DFT results

| Crystal | System | Functional | Remark | Result |
|---|---|---|---|---|
| Mn substituting for Ir at the Σ3 (112)[1-10] symmetric tilt grain boundary in IrAl with the CsCl structure | area per solute atom of 0.88 nm² | RPBE | not checked against measurements | segregation energy from a substitutional site in bulk IrAl (negative if bound) (most stable site) 0.50 eV |
| S substituting for Al at the metastable form of the coincidence interface of IrAl(110) with O-terminated α-quartz SiO2(0001) | on the most open Al position, 1 solute per 1.27 nm², 10:6 surface-cell ratio, 0° in-plane rotation, SiO<sub>2</sub> under 1.4% and -0.6% strain | r2SCAN | not checked against measurements; an idealized interface, with no sites tried inside the SiO2; the partner has distorted; the clean interface may be only metastable; the host has moments that may be an artifact; the solute relaxes over 1 Å off that site | segregation energy from a substitutional site in bulk IrAl (negative if bound) -2.90 eV |